Q: What does r2SCAN on HSE06 geometries give for a Ca–Cl defect pair (Ca_Zr–Cl_O) in m-ZrO2 (charge 0, spin 1/2, on the O site with 3 Zr at a mean 2.09 Å, about C1 symmetry, nucleus: Zr with 7 O at 2.06 to 2.24 Å, 2.22 Å from the atom with the most spin) (remark: this charge is never the stable one; the isotropic part is numerically unsure by about 3 MHz; the isotropic part lacks core polarization; in a test radical the isotropic part was over 25% off the all-electron value)?
A: The isotropic ⁹¹Zr HFCC is 8.08 MHz.